PBEsol predicts that CrCoB (chromium cobalt boride) (Fmmm) has a net magnetic moment μ of 0.28 μ_B/atom.
PBEsol gives intermetallic FeCuAl (P4/nmm) a net magnetic moment μ of 0.62 μ_B/atom.